Task: estimate the r²SCAN result for an O atom (bonded to 3 In; 3.75 Å from the defect) at an O vacancy (charge +2; the missing O was bonded to 2 In and 1 Zn; nearest metals Zn at 2.8 Å, In at 2.9 Å, Zn at 3.2 Å, In at 3.3 Å and Ga at 3.6 Å) in low-density a-InGaZnO4 (ρ = 5.53 g/cm³) (remark: not checked against measurements; a learned potential made the glass; without the cell's charged background, about 0.2 eV higher per unit of positive charge; with the core hole its sign may differ).
Answer: initial-state chemical shift of the O 1s binding energy from its mean in the defect-free film -0.03 eV and defect-induced initial-state shift in the O 1s binding energy of the same atom 0.26 eV